Formula, Symmetry, Case, Method, Remark, Largest local spin magnetic moment μ_spin [μ_B], Elastic strain energy [meV/atom], Uniaxial stress (tension positive) [GPa]
CoY6Br10, "P-1, No. 2", uniaxial strain ε = -2% along [100], DFT-PBEsol, "doubtful: the cells may differ in a second way, such as a distortion that only some of them made, so their differences needn't come from the stated change", 0.066, 2.324, -0.890